DFT results

- tetragonal MnFe2Ga3 (#123): DFT (r2SCAN) net magnetic moment 0.0 μB/atom
- monoclinic Sr9Cu2Zn4O14 (#12): DFT (r2SCAN) net magnetic moment 0.0 μB/atom
- NaCaSiO3(OH) (P21): DFT (r2SCAN) net magnetic moment 0.0 μB/atom
- In2GeTe4 (I-4): r²SCAN+rVV10 net magnetic moment 0.0 μB/atom